{"formula": "gas-phase protolysis Cu(P(CH3)3)Cp + CH3OH → Cu(P(CH3)3)(CH3O) + CpH", "xc": "ωB97X-D3(BJ)", "length of the reacting Cu–C bond in the first reactant [Å]": 2.22, "Cu–C Mayer bond order in the first reactant (reacting bond)": 1.34, "Hirshfeld charge of Cu in the first reactant [e]": 0.28, "separation between the H and O atoms of the second reactant's reacting bond [Å]": 0.96, "BO_Mayer(H–O) of the reacting bond in reactant 2": 0.98}